Calculated properties

r2SCAN ΔSCF on r2SCAN+rVV10 geometries predicts that an Al atom (in C4H10Al; bonded to 2 C, and to Cl of the surface) of reacted AlEt3 (split into C4H10AlCl (with Cl from the slab, with no bond to the surface) and C2H5 (on Si)) on (100)-oriented Si0.5Ge0.5 in the 2×1 dimer reconstruction with one chemisorbed Cl at every dimer atom (coverage 0.82 per nm²) (remark: its lab check passed, but had no case like this; one random arrangement of the alloy; its calibration, in a metal, may not carry over; other products may be lower) has an Al 2p3/2 binding energy (referenced to the vacuum level of the adsorbate-free surface, calibrated to one measured line) of 78.50 eV.

RPBE ΔSCF on r2SCAN+rVV10 geometries predicts that a surface Al atom (bonded to 8 Al, and to O of the adsorbate; level with the adsorbate-free surface's top heavy atom; one of 2 alike) beside the adsorbed product of the step OMe* → H2C=O* + H* (earlier: OMe is adsorbed alone) on bare Al(111) (coverage 0.91 per nm²) (remark: its lab check passed, but had no case like this; the product may have lower forms) has an Al 2p3/2 BE (vs. EF, one-point calibration to experiment) of 73.13 eV and an Al 2p3/2 relative binding energy (substrate line set to zero) of 0.48 eV.

r2SCAN ΔSCF on r2SCAN+rVV10 geometries gives a surface Al atom (bonded to 6 Ru and 3 Al, and to C of the adsorbate; 0.1 Å below the adsorbate-free surface's top heavy atom) beside intact adsorbed phenol on pristine RuAl (110) facet (coverage 1.00 per nm²) (remark: its lab check passed, but had no case like this; its calibration, in a metal, may not carry over) an Al 2p3/2 BE (vs. EF, one-point calibration to experiment) of 72.10 eV.

PBEsol ΔSCF on r2SCAN+rVV10 geometries predicts that an Al atom (in CH3AlCl; bonded to C and Cl, and to 2 O of the surface) of reacted AlMe2Cl (split into CH3AlCl (on Cu and O) and CH3O (with O from the slab, with no bond to the surface)) on bare Cu2O(111) (coverage 0.81 per nm²) (remark: its lab check passed, but had no case like this; another termination may be more stable; the surface is metastable, as it has a lower form; its calibration, in a metal, may not carry over; other products may be lower) has an Al 2p3/2 binding energy (referenced to the vacuum level of the adsorbate-free surface, calibrated to one measured line) of 79.24 eV.

HSE06 ΔSCF on r2SCAN+rVV10 geometries gives a surface Al atom (bonded to 5 O, and to O of the adsorbate; 0.3 Å below the adsorbate-free surface's top heavy atom; one of 2 alike) beside intact adsorbed acetylacetone (enol) on bare, unpassivated (1-102) surface of the α polymorph of Al2O3 (coverage 0.82 per nm²) (remark: its calibration, in a metal, may not carry over; at best metastable, as a reacted form is lower) an Al 2p3/2 binding energy (referenced to the vacuum level of the adsorbate-free surface, calibrated to one measured line) of 79.24 eV.

PBEsol ΔSCF on r2SCAN+rVV10 geometries predicts that an Al atom (bonded to 4 W of the surface) of the adsorbed product of the step AlMe* → Al* + Me* (earlier: AlMe3 monomer dissociates at its bond to Me, then the fragment gives Me to the face) on bare W(110) (coverage 0.88 per nm²) (remark: its lab check passed, but had no case like this; its calibration, in a metal, may not carry over; the product may have lower forms) has an Al 2p3/2 BE (vs. EF, one-point calibration to experiment) of 71.83 eV.

r2SCAN ΔSCF on r2SCAN+rVV10 geometries gives an Al atom (in C2H6Al; bonded to 2 C, and to 4 Cu of the surface) of the adsorbed product of the step AlMe3 → AlMe2* + Me* on bare Cu(100) surface (coverage 0.99 per nm²) (remark: its lab check passed, but had no case like this; its calibration, in a metal, may not carry over; the product may have lower forms) an Al 2p3/2 BE (vs. EF, one-point calibration to experiment) of 72.33 eV.

r2SCAN ΔSCF on r2SCAN+rVV10 geometries gives a surface Al atom (bonded to F and 3 N; 1.7 Å below the adsorbate-free surface's top heavy atom; one of 3 alike) beside intact adsorbed aniline on F/AlN(0001) at θ = 0.75 F per surface Al (coverage 1.00 per nm²) (remark: its lab check passed, but had no case like this; the slab has an unscreened polarization field; the slab's own field lowers the top's lines by roughly 0.55 eV against the substrate's; its calibration, in a metal, may not carry over; a bond of the surface opens) an Al 2p3/2 binding energy (referenced to the vacuum level of the adsorbate-free surface, calibrated to one measured line) of 79.71 eV.

HSE06 ΔSCF on r2SCAN+rVV10 geometries predicts that an Al atom (bonded to 2 C and Cl, and to O of the surface) of intact adsorbed AlMe2Cl on amorphous HfO2 with 6.7 F per nm² (coverage 0.84 per nm²) (remark: its lab check passed, but had no case like this; one small patch, and a learned potential made the glass; the surface is metastable, as it has a lower form; its calibration, in a metal, may not carry over) has an Al 2p3/2 binding energy (referenced to the vacuum level of the adsorbate-free surface, calibrated to one measured line) of 78.81 eV.